PBEsol on r²SCAN geometries run on Si(100)(2×1) with H–Si–Si–H dimers after replacement of H by F to a coverage of 0.8 × 10¹⁴ atoms/cm², recoil ejection of F from the surface, outermost F atom with 1 F-Si bond to the surface, recoil along the outward surface normal, 1.18 nm² cell, 0 K (remark: the same calculation in r2SCAN missed its lab check on differences between elements' cohesive energies) finished: single-point removal energy of neutral F with no geometry optimization = 6.19 eV